Simulation summary

| Compound | System | Method | Remark | Result |
|---|---|---|---|---|
| a-InGaZnO4 model prepared by cooling at 3 K/ps | O vacancy (charge +1; the missing O was bonded to 1 In, 1 Ga and 1 Zn; nearest metals In at 2.0 Å, Zn at 2.0 Å, Ga at 2.6 Å, Ga at 3.2 Å and In at 3.8 Å) | HSE06 on r2SCAN geometries | not checked against measurements; a learned potential made the glass; it may ionize in a larger cell; this form is never the stable one in HSE06 | overall ESR hyperfine broadening from In, Ga and H nuclei (standard deviation σ) 592.8 mT; standard deviation of the complete electron paramagnetic resonance line shape from hyperfine coupling to all indium, gallium and hydrogen nuclei but the single largest contributor 19.9 mT; spin participation ratio (as a fraction of a cell of about 170 atoms) 0.024 |
| SiO2(101) surface (α-cristobalite) bearing 4.9 OH/nm² as single silanols | reaction O-AlMe2* + H → O-AlMe(CH2)* + H2 (hydrogen abstraction by a radical; following O-H* + AlMe3 → O-AlMe2* + CH4; the grafted Al is bonded to one O and one OH of the surface), 1.63 nm² supercell | r2SCAN+rVV10 | - | ΔE_ZPE of the intrinsic activation barrier (adsorbed state → TS) -0.08 eV; ZPE(TS) − ZPE(separated reactants) -0.04 eV; zero-point energy correction to the adsorption energy before reaction 0.03 eV; ZPE(separated products) − ZPE(separated reactants) -0.08 eV |